DFT results

According to HSE, Os replacing Si (OsSi) in α-quartz silica (No. 154) (charge +2, spin 1, about C2 symmetry, nucleus: Os with 4 O at 1.77 to 1.78 Å, part of the defect and with the most spin) (remark: transition-metal guests' couplings missed their lab check; the ground state is unsure; much of the isotropic part may be the PAW potential's error; the PAW potential made test molecules' isotropic parts too large; the orbital term is left out, and may be large; the isotropic part lacks core polarization; in a test radical the isotropic part was over 25% off the all-electron value) has a smallest-magnitude principal value of the ¹⁸⁹Os hyperfine tensor of -298 MHz, a principal ¹⁸⁹Os hyperfine coupling constant (second largest in magnitude) of -313 MHz and a ¹⁸⁹Os HFC tensor eigenvalue with the largest absolute value of -338 MHz.